Compound  Space group  Case  Theory  Calculated lowest direct bandgap [eV]
RuN3O3Cl  P63mc  -  LDA  1.186
SrSn2Se3  Immm  +2.4% uniaxial strain along [010]  r2SCAN  0.945